Simulation summary

Task: estimate the rev-vdW-DF2 result for adsorbed OH on the mixed Ru/Si-terminated (110) surface of CsCl-type RuSi with a precoverage of 13.4 O atoms per nm² (in-plane cell area 0.97 nm²) (remark: the surface itself rearranges; the layer rearranges into a lower form than its reference; may include a further rebuilding of the surface).
Answer: closest O(ads)–Si(surf) contact 1.65 Å and oxygen–hydrogen bond length in the adsorbate 0.97 Å